Mo2P3O12 [P1]; r²SCAN+U; C11 105 GPa; C12 13.5 GPa; C13 44.8 GPa; C22 100 GPa; C23 45.0 GPa; C33 69.0 GPa
Tl7Sb2 [Im-3m]; r²SCAN+rVV10; C11 41.6 GPa; C12 27.4 GPa; C44 11.7 GPa